## indium gallium zinc oxide (InGaZnO4) (P2/m), V_Ga-W_In, Ga/Zn order: rows, net charge: +1, spin: 1/2, site: In (6 O, d_avg = 2.19 Å), approx. point group: C1
r2SCAN on HSE06 geometries results
remark: not fully relaxed
net spin on all the Ga atoms: -0.01 electrons
net spin on all the In atoms: 0.00 electrons
net spin on all the O atoms: 0.97 electrons
net spin on all the W atoms: 0.00 electrons
net spin on all the Zn atoms: 0.04 electrons

## wurtzite GaN (P63mc), interstitial N, charge +2, spin 1/2, about C1 symmetry
PBEsol on HSE06 geometries results
net spin on all the Ga atoms: 0.11 electrons
net spin on all the N atoms: 0.89 electrons